Simulation summary

Compound & Space group & Theory & Result & expt. \\
\hline
BeIr2O12Sr4Zn & #2 & DFT-r2SCAN & density 7.05 g/cm³; atomization energy per atom 5.10 eV per atom & - \\
simple cubic As & - & r2SCAN+rVV10 & density 6.35 g/cm³; formation energy with respect to competing phases 128 meV per atom; atomization energy per atom 2.93 eV per atom; Fermi-level density of states 0.39 per eV per atom & As (R-3m): cohesive energy = 2.96 eV per atom (0 K); As (α, R-3m): density = 5778 kg/m³ (299 K) \\